Calculated properties

Boltzmann transport at a constant relaxation time (r2SCAN's bands fitted to HSE06's, with spin-orbit coupling) predicts that Co4LaSb9Sn3 (#146) (temperature: 300, bands: hse06, doping: 19) has a thermoelectric power from the band structure alone for 10¹⁹ holes/cm³ at 300 K of 85 uV/K, a hole conductivity effective mass at 300 K and a carrier concentration of 10¹⁹ cm⁻³ of 0.14 m_e, a Fermi surface complexity factor at a hole concentration of 10¹⁹ cm⁻³ and 300 K of 1.0, a p-type power factor maximised over carrier concentration at 300 K for a 10 fs scattering time of 12.9 μW/(cm K²), a peak thermoelectric power factor (PF) for holes along the most favourable axis at 300 K with a constant relaxation time of 10 fs of 18.8 μW/(cm K²) and a ratio of the maximum p-type power factor along the best axis to the worst-axis power factor at the same carrier concentration and 300 K of 1.5.